[r²SCAN] cubic ZrAuCuZn (F-43m): formation energy from the elements = -0.4 eV per atom
[LDA] orthorhombic IrPtAl2 (Cmme): formation energy from the elements = -0.9 eV per atom
[GGA-PBEsol] tetragonal Ti4O5 (I4/m): formation energy from the elements = -2.9 eV per atom
[SevenNet-0 (machine-learned potential)] monoclinic Y3BiO2S4 (Cm): formation energy from the elements = -2.1 eV per atom
[GGA-PBEsol] tetragonal Ti2Ni (I4/mmm): formation energy from the elements = -0.3 eV per atom [measured: Ti2Ni (Fd-3m): formation enthalpy -20 kcal/mol (298 K)]
[r2SCAN+D3(BJ)] rhombohedral ScAlO3 (R3c): formation energy from the elements = -3.6 eV per atom
[LDA] trigonal Zr5MoN6 (P-3m1) (remark: doubtful: it includes the strain energy of another functional's geometry): formation energy from the elements = -1.9 eV per atom
[rSCAN] Ga2Al3PBi4 (R3m) (remark: doubtful: it includes the strain energy of another functional's geometry): formation energy from the elements = -0.1 eV per atom